Computed values

We ran mTASK on the (100) Ca2ZrO4 surface in Pbam, No. 55 (14.2 Å thick) and found that its calculated lowest direct band-gap energy E_dir is 4.848 eV.
When a S-on-Se substitution in In3Se4 in P-43m, No. 215 (sublattice concentration 1/16) is calculated with HSE, the DOS near E_F (about ±0.4 eV) is 0.293 states/eV per atom.
When the (110) CsSnS3 surface in P-1, No. 2 (14.4 Å thick) is calculated with DFT-LDA, the E_vac − E_VBM is 5.36 eV.
When the (001) PdIn4 surface in P4/nbm, No. 125 (17.4 Å thick) is calculated with CHGNet 0.3.0 (machine-learned potential), the surface energy per unit area is 0.11 J m⁻².
We ran SOGGA on a neutral Se vacancy (site 2 of 2) in ordered Mg0.2Cd0.8S0.6Se0.4 in P1, No. 1 (30-atom supercell, referenced to the pure elements) (remark: doubtful: it includes the strain energy of another functional's geometry) and found that its E_f is 2.53 eV.
When the (110) surface of Ca3Ir2B in C2/c (12.2 Å film) is calculated with HSE, the calculated energy band gap is 0.00 eV.
We ran GGA-PBEsol on Hf2RuAl3 in P63/mmc and found that its minimum optical phonon frequency ω_min at the Γ point (imaginary modes negative) is 73.63 cm^-1.
We ran optB88-vdW on the (10-10) Nb2RuAl3 surface in P6_3/mmc, No. 194 (4.5 Å thick) and found that its WF is 3.75 eV.
When GaAl3N3Sb in P3m1, No. 156 is calculated with DFT-LDA, the DOS near E_F (about ±0.2 eV) is 0.141 states/eV per atom.
When a Pd-on-Au substitution (next to 5 Au, 1 Cu and 5 In) in Au6CuIn3 in R-3, No. 148 (sublattice concentration 1/24) is calculated with r2SCAN+SOC, the DOS near E_F (about ±0.4 eV) is 0.307 states/eV per atom.
We ran GGA-PBEsol on Ta2V2CrRh in Pm, No. 6 and found that its DOS near E_F (about ±0.4 eV) is 0.783 states/eV per atom and its ΔE_mix vs. Cmmm V4CrRh and Cmmm Ta4CrRh is 31.06 meV/atom.
When a Bi-on-Se substitution (site 2 of 2) in RbSe in P31m, No. 157 (sublattice concentration 1/18) is calculated with mTASK (remark: doubtful), the calculated largest eigenvalue gap in the neighborhood of the Fermi level is 1.080 eV.
We ran GGA-PBEsol on a neutral As vacancy in BaMnAs2O8 in C2/m, No. 12 (36-atom simulation cell) (remark: not the ground state) and found that its net magnetic moment of the simulation cell (spin only) is 8 Bohr magnetons and its highest spin magnetic moment among all atomic sites is 2.561 Bohr magnetons.
When a neutral Rb vacancy in Rb2CdPb in Cmcm (32-atom cell, from the pure elements) is calculated with r2SCAN+rVV10 (remark: doubtful: it includes the strain energy of another functional's geometry), the E_f is 1.29 eV.
When Mo2CSi in P-6m2, No. 187 is calculated with r²SCAN, the E_f is -0.10 eV/atom.
When a Ru-on-Rh substitution in RhCu2In in P4/mmm, No. 123 (sublattice concentration 1/8) is calculated with optPBE-vdW, the DOS near E_F (about ±0.4 eV) is 0.323 states/eV per atom.